DFT results

When the reaction Ru(chd)(CO)2* → Ru(chd)(CO)* + CO* on Al-terminated RuAl(100) (chd: 1,3-cyclohexadiene) is calculated with harmonic transition-state theory on rev-vdW-DF2 (remark: this method missed its lab check on barriers), the log10(k1/s⁻¹), forward step, T = 200 °C is -3.4, the log10(k1/s⁻¹), forward step, T = 300 °C is -0.6, the log10(k1/s⁻¹), forward step, T = 400 °C is 1.4 and the log₁₀(k_−1/s⁻¹), reverse step, per site with θ = 1 for each reacting adsorbate, T = 300 °C is 2.9.
When the v_O–H_i pair in monoclinic gallia (charge +1, on the O site with 3 Ga at 1.84 to 1.94 Å, atom: Ga with 5 O at 1.90 to 2.02 Å, 2.1 Å from the defect) is calculated with r2SCAN ΔSCF (remark: such values missed their lab check, which had only other elements; the H fills the vacancy), the Ga 2p XPS chemical shift vs. the equivalent site in the defect-free crystal is 0.79 eV, the Ga 2p XPS chemical shift vs. the mean of all gallium sites in the defect-free crystal is 0.74 eV, the Ga 2p initial-state CLS vs. the equivalent site in defect-free bulk is 0.89 eV and the core-hole screening component of the gallium 2p XPS chemical shift vs. the same crystallographic site in the defect-free crystal is -0.10 eV.
When gaseous PMe2(iPr) (name: isopropyldimethylphosphine) is calculated with r2SCAN-D4//ωB97X-D3(BJ) (remark: this method's mean absolute error is over its lab check's limit), the vertical ionization energy is 8.11 eV.
We ran r2SCAN+rVV10 on the band of the antisymmetric Hf-O stretch of O bonded to three Hf (mixed with the skeletal bend at Hf bonded to Cl and six O; one mode per cell) at the reacting site after the step O-H* + HfCl4 → O-HfCl3* + HCl on hydroxylated monoclinic HfO2(-111) with terminal and bridging OH densities of 2.3 and 2.3 nm⁻² respectively (computational cell 1.3 nm² in area) (remark: such values missed their lab check in r2SCAN+rVV10; the product may have lower forms) and found that its harmonic wavenumber is 668 1/cm and its harmonic band position after H → D exchange is 681 1/cm.
When RuO4 adsorbed on a full inhibitor layer of (dimethylamino)trimethylsilane (bound by SiMe3(NMe2) + H* → SiC3H9* + C2H7N; 0.7 per nm²) on methylated amorphous SiO2 as a model for SiOCH, with 2.8 Si–CH3 nm⁻² and 1.4 OH nm⁻² (10 Pa gas pressure, 1.45 nm² cell) is calculated with transition-state theory on ωB97M-V//r2SCAN+rVV10 (remark: not checked against measurements; one patch of a glass that a learned potential made; the slab may have a lower form; with estimated vibrations), the log10 of the fractional coverage of physisorbed or chemisorbed intact molecules in equilibrium with the gas at 250 °C, not counting reactions is -6.6.
We ran RPBE ΔSCF on r2SCAN+rVV10 geometries on a Hf atom (bonded to 4 Cl, and to 3 Al of the surface) of intact adsorbed HfCl4 on bare Al(111) (coverage 0.91 per nm²) (remark: its lab check passed, but had no case like this; its calibration, in a metal, may not carry over; less sure for a transition metal in a compound) and found that its Hf 4f7/2 core-electron binding energy (CEBE) from EF on a scale anchored to one measured line is 15.77 eV.
When the decomposition SiH4* → SiH3* + H* over Si-terminated PtSi(011), indexed with b < a < c is calculated with optB88-vdW//rev-vdW-DF2 (remark: the same calculation in rev-vdW-DF2 missed its lab check), the intrinsic activation energy of the surface step, from the adsorbed reactant is 0.49 eV and the transition-state energy referenced to the vapor-phase reactant is 0.21 eV.
We ran rev-vdW-DF2 on SiI2OH adsorbed on Si-terminated tetragonal MoSi2(112) (remark: some starts fell apart, so it may be short-lived) and found that its Bader net charge Q_ads is -0.28 e, its Δφ on adsorption at 1.24 nm² per adsorbate is -0.01 eV and its highest harmonic wavenumber of the adsorbate is 3406 1/cm.
We ran PBEsol on zinc at the [1-10] tilt Σ3 (111) symmetric coincidence-site-lattice grain boundary in BCC Mo (Γ = 1/0.69 atoms/nm²) (remark: only its sign in r2SCAN was checked against measurements) and found that its solute-induced change in the work of separation per solute atom in the Rice-Wang model, lowest-energy site on either fracture surface (negative = embrittling) is -0.82 eV.
We ran optB88-vdW//r2SCAN+rVV10 on the reaction Mo(CO)6 → Mo(CO)5* + CO at a full inhibitor layer of 2,2,6,6-tetramethyl-3,5-heptanedione (enol) (bound by Hthd + NH2* → C11H19O2* + NH3; 1.7 per nm²), less one molecule per cell, on amorphous Si3N4 surface with 4.3 NH2 nm⁻² and 4.3 NH nm⁻² (1.16 nm² of surface per supercell) (remark: not checked against measurements; its edge-sharing tetrahedra may be unusually reactive; one patch of a glass that a learned potential made; the reference layer relaxed to a lower form; the slab has a lower form) and found that its TS energy relative to separated reactants is 0.36 eV, its reaction barrier from the adsorbed state is 1.21 eV, its transition-state energy difference between the inhibited and uninhibited surfaces (inhibited − uninhibited, each at its best site) is -0.07 eV, its ΔE_rxn (separated reactants → adsorbed products) is 0.06 eV and its reaction energy from the separated reactants to the separated products is 0.22 eV.
We ran HSE06 on r2SCAN geometries on a Zn atom (bonded to 4 O; to 5 O without the defect; 2.11 Å from the defect) at an O vacancy (charge 0; the missing O was bonded to 2 Ga and 1 Zn; nearest metals Ga at 1.5 Å, Ga at 1.6 Å, Zn at 2.1 Å, Zn at 3.4 Å and Ga at 3.5 Å) in a-In–Ga–Zn–O with cation ratio In:Ga:Zn = 1:2:1 (remark: such values missed their lab check; a learned potential made the glass) and found that its C_Q (e²qQ/h) of ⁶⁷Zn is -26.5 MHz.
We ran PBEsol on rescaled r2SCAN geometries on O migration by the interstitial mechanism in Ti5Si3 in P63/mcm (remark: not checked against measurements) and found that its Em along [001] (no ZPE) is 2.61 eV and its diffusion barrier along [001] with r2SCAN zero-point correction is 2.61 eV.